Within r2SCAN+U, MgMnTi2O6 (R-3) is found to have a maximum local magnetic moment of 4.14 μB, a magnetic polarization J of 0.00 T and a ferromagnetic stabilization energy relative to the lowest competing magnetic order of -30 meV per magnetic atom.
Within r2SCAN+U+rVV10, CuCrO4 (Cmcm) is found to have a maximum local magnetic moment of 0.73 μB, a magnetic polarization J of 0.00 T and a ferromagnetic stabilization energy relative to the lowest competing magnetic order of -2 meV per magnetic atom.
Ho5Ni19P12 (P-62m) was studied in r²SCAN, where its heat of formation equals -0.94 eV per atom.
CsTe4 (P21/c) was studied in r2SCAN+rVV10, where its heat of formation equals -0.48 eV per atom.
Within r²SCAN, Ag3Cu3P2S8 (P1) is found to have a bulk elastic modulus of 71 GPa.
BaMn2F6 (P-31m) was studied in r2SCAN+U (remark: the magnetic order is undecided), where its magnetic moment per atom equals 1.11 μ_B/atom.
Within r2SCAN+U, Cr8O21 (P-1) is found to have a bulk elastic modulus of 29 GPa.
Within r2SCAN+rVV10, AgGa(SO4)2 (C2/m) is found to have a magnetic moment per atom of 0.00 μ_B/atom.
Hf2Co (Fd-3m) was studied in DFT-LDA, where its heat of formation equals -0.31 eV per atom.
MgHg2Se3 (Imm2) was studied in r2SCAN+U, where its computed E_g^dir equals 0.50 eV.
Within r²SCAN, a (111)-oriented surface of nickel chromate (NiCrO4) (Cmcm) is found to have a surface energy per unit area of 0.79 J m⁻².
Tl-1212 TlSr2YCu2O7 was studied in r²SCAN, where its ρ equals 6.82 g/cm^3, its energy relative to competing phases equals -4 meV/atom and its cohesive energy E_c equals 4.99 eV per atom.